Simulation summary

We ran r2SCAN meta-GGA on the (132) surface plane of orthorhombic Fe6GaAl5 (space group Cmmm) and found that its surface energy is 1.58 J/m2.
We ran r2SCAN+rVV10 on the (10-2) surface plane of monoclinic CuPdTe4 (space group P2/m) (remark: perhaps lowered by a distortion) and found that its surface energy is 0.46 J/m2.
When the (101) surface plane of tetragonal Fe2ReAl (space group P4/mmm) is calculated with r2SCAN meta-GGA, the surface energy is 2.87 J/m2.
When the (21-31) surface plane of beta-Nb2N (space group P-31m) is calculated with r2SCAN meta-GGA, the surface energy is 2.68 J/m2.